Computed values

| Compound | Case | Functional | net Bader charge on Ga in the ground state [e] |
|---|---|---|---|
| baddeleyite (ZrO₂) | Ga_Zr-Ga_Zr complex, charge -2, atom: Ga with 5 O at 1.92 to 2.06 Å, part of the defect | r2SCAN | 1.97 |